ordered Zr₀.₅Ti₀.₅Si (Pmc2₁) | HSE06 hybrid DFT | DOS near EF (about ±0.4 eV) 0.249 states/eV per atom
C1 Ge2 Si1 Sn4 (Amm2) | DFT (PBEsol) | DOS near EF (about ±0.4 eV) 0.244 states/eV per atom | VRH shear modulus G 26.19 GPa | Hill Young's modulus EH 68.60 GPa | highest zone-center phonon frequency of the computed cell 495.3 cm^-1 | polycrystalline Poisson's ratio ν (Hill average) 0.309 | longitudinal wave velocity of the polycrystalline aggregate 4.145 km/s
Se4 Te4 V1 W3 (Pmm2) | rev-vdW-DF2 | DOS near EF (about ±0.4 eV) 0.320 states/eV per atom
ordered Sr₁.₇₅Ca₀.₂₅As (R3m) | r2SCAN meta-GGA | DOS near EF (about ±0.4 eV) 0.482 states/eV per atom
C1 Pb2 Si1 Sn4 (I4̄) | DFT-LDA | DOS near EF (about ±0.4 eV) 0.218 states/eV per atom | VRH shear modulus G 33.78 GPa | Hill Young's modulus EH 85.18 GPa | highest zone-center phonon frequency of the computed cell 522.8 cm^-1 | enthalpy of mixing ΔH_mix from the I4̄2d end members Sn₂PbSi and Sn₂PbC 1.474 meV atom⁻¹ | polycrystalline Poisson's ratio ν (Hill average) 0.261
Al2 Ca1 Ga2 Li1 Zn4 (C222) | optPBE-vdW | DOS near EF (about ±0.4 eV) 0.375 states/eV per atom
Nb3 Ta1 V1 (Cm) | vdW-DF-cx | DOS near EF (about ±0.4 eV) 1.468 states/eV per atom
C4 Si2 Ta1 Ti5 (P3m1) | GAM | DOS near EF (about ±0.4 eV) 0.293 states/eV per atom
Ge1 Hf1 Mo1 (Pnma), (100)-plane biaxial strain: +3% | WC | DOS near EF (about ±0.4 eV) 0.503 states/eV per atom
Au1 Ba2 Sr2 Zn1 (P4̄m2) | r2SCAN meta-GGA | DOS near EF (about ±0.4 eV) 1.155 states/eV per atom | highest zone-center phonon frequency of the computed cell 103.3 cm^-1 | enthalpy of mixing ΔH_mix from the P4/mmm end members Sr₄ZnAu and Ba₄ZnAu 5.636 meV atom⁻¹
Mn1 N2 Ni5 Sn2 (I4/mmm) | DFT (PBEsol) | DOS near EF (about ±0.4 eV) 0.548 states/eV per atom | spin polarization near the Fermi level 11.11 % | VRH shear modulus G 62.59 GPa | Hill Young's modulus EH 169.5 GPa | highest zone-center phonon frequency of the computed cell 612.6 cm^-1 | maximum site-projected spin moment 2.265 μB
N1 Re3 (P6̄m2) | rVV10 | DOS near EF (about ±0.4 eV) 0.434 states/eV per atom
Ga2 La1 Mg1 Ni2 (C2/m) | HSE06 hybrid DFT | DOS near EF (about ±0.4 eV) 0.463 states/eV per atom
ordered Cd₀.₅Zn₀.₅Ag (C2/m) | HSE06 hybrid DFT | DOS near EF (about ±0.4 eV) 0.223 states/eV per atom
In1 Sc2 Te2 Y1 (P4mm) | r2SCAN+rVV10 | DOS near EF (about ±0.4 eV) 0.824 states/eV per atom
Nb2VCN2 (Amm2) | HSE06 hybrid DFT | DOS near EF (about ±0.4 eV) 0.365 states/eV per atom
HfNb2C2 (C2/m) | DFT (PBEsol) | DOS near EF (about ±0.4 eV) 0.333 states/eV per atom
Ga (R3̄m), pressure: 2 GPa | MS-PBEl | DOS near EF (about ±0.4 eV) 0.257 states/eV per atom
ordered LaNiAs₀.₅Sb₀.₂₅P₀.₂₅ (Imm2) | DFT (PBEsol) | DOS near EF (about ±0.4 eV) 0.566 states/eV per atom | VRH shear modulus G 44.45 GPa | Hill Young's modulus EH 116.7 GPa | highest zone-center phonon frequency of the computed cell 339.5 cm^-1 | polycrystalline Poisson's ratio ν (Hill average) 0.313 | longitudinal wave velocity of the polycrystalline aggregate 4.680 km/s
Cr1 In2 N3 Y6 (C2/m) | HSE06 hybrid DFT | DOS near EF (about ±0.4 eV) 0.439 states/eV per atom | spin polarization near the Fermi level 3.56 % | maximum site-projected spin moment 4.694 μB | enthalpy of mixing ΔH_mix from the R3̄m end members Y₂InN and Y₂CrN -7.385 meV atom⁻¹
Mo1 N2 Zr1 (P6̄) | DFT-LDA | DOS near EF (about ±0.4 eV) 0.213 states/eV per atom
As2 Ge1 Sc1 Si1 Zr1 (Pmm2) | HSE06 hybrid DFT | DOS near EF (about ±0.4 eV) 0.403 states/eV per atom | enthalpy of mixing ΔH_mix from the P4mm end members ScZrGe₂As₂ and ScZrSi₂As₂ 3.969 meV atom⁻¹
LaEuPd6Au4 (Immm) | DFT (PBEsol) | DOS near EF (about ±0.4 eV) 1.163 states/eV per atom | spin polarization near the Fermi level 58.78 % | VRH shear modulus G 55.96 GPa | Hill Young's modulus EH 147.9 GPa | maximum site-projected spin moment 6.691 μB | polycrystalline Poisson's ratio ν (Hill average) 0.322
As2 Cr1 Hf1 (P3̄m1), (0001)-plane biaxial strain: -1% | r2SCAN+SOC | DOS near EF (about ±0.4 eV) 0.403 states/eV per atom | maximum site-projected spin moment 3.240 μB | magnitude of the largest atomic orbital magnetic moment 0.019 μB